Computed values

Formula & Symmetry & Case & Theory & Result \\
\hline
CdAl2SnO6 & P-3m1 & -1.5% biaxial strain in the (0001) plane & rev-vdW-DF2 & lowest optical phonon at the zone centre (negative if imaginary) 54.02 cm⁻¹ \\
SSeW & - & freestanding sheet, -1% biaxial strain in its plane & DFT-PBEsol & lowest optical phonon at the zone centre (negative if imaginary) 202.8 cm⁻¹ \\
Pb6SnTe7 & R-3 & - & SevenNet-0 (machine-learned potential) & lowest optical phonon at the zone centre (negative if imaginary) 37.39 cm⁻¹ \\
ordered Ge₀.₅Si₂.₅N₄ & I-4, no. 82 & +4.5% biaxial strain in the (100) plane, other dimensions held & DFT-PBEsol & lowest optical phonon at the zone centre (negative if imaginary) 217.1 cm⁻¹; mean electronic relative permittivity 5.194; long-wavelength refractive index (mean over directions) 2.279 \\
C₂HfSi & P3m1, no. 156 & - & MACE-MPA-0 (machine-learned potential) & lowest optical phonon at the zone centre (negative if imaginary) -32.30 cm⁻¹ \\
Cu2O & Pn-3m & - & rigid-ion Morse (force field) & lowest optical phonon at the zone centre (negative if imaginary) -32.32 cm⁻¹ \\
BiSbSe₃ & C2/m, no. 12 & - & PBE+D3(BJ) & lowest optical phonon at the zone centre (negative if imaginary) 43.43 cm⁻¹ \\
ordered GaP₀.₂₅Sb₀.₇₅ & P-4m2, no. 115 & on the lattice of In4PSb3 & DFT-PBEsol & lowest optical phonon at the zone centre (negative if imaginary) 47.19 cm⁻¹ \\
NaCl-type HRb & - & +0.75% biaxial strain in the (001) plane & PET-MAD-S 1.6 (machine-learned potential) & lowest optical phonon at the zone centre (negative if imaginary) 421.2 cm⁻¹ \\
Hf3TiO8 & I-42m & - & DFT-PBEsol & lowest optical phonon at the zone centre (negative if imaginary) 68.89 cm⁻¹; mean electronic relative permittivity 5.469; long-wavelength refractive index (mean over directions) 2.338; birefringence (extraordinary less ordinary index) -0.132 \\
VFe2Al & Fm-3m & -4.5% uniaxial strain along [001] & DFT-PBEsol & lowest optical phonon at the zone centre (negative if imaginary) 236.3 cm⁻¹ \\
AlO₃Y & I4/mcm, no. 140 & - & MACE-MPA-0 (machine-learned potential) & lowest optical phonon at the zone centre (negative if imaginary) -179.7 cm⁻¹ \\